First-principles data

r2SCAN meta-GGA run on Ta5N6 (P63/mcm), interstitial H, most stable site, H next to 1 N, host N displaced off the lattice sites (remark: the real crystal is probably full of vacancies, unlike this ideal one) finished: shortest H-N distance = 1.02 Å, distance of H from the nearest ideal N site (a vacated one) = 1.72 Å